DFT results

Q: What does DFT-PBEsol give for atomic nitrogen adsorbed on the (110) surface of cubic AlNi (Pm-3m, no. 221) (stepped (5 4 -1) surface, unreconstructed, step direction [1-11], 10.5 Å terrace width, N midway across the terrace with 9.9 Å of step per N, bonded to 2 Ni and 2 Al on the terrace)?
A: The height above the unrelaxed terrace is 0.44 Å and the shortest N-Ni distance is 1.84 Å.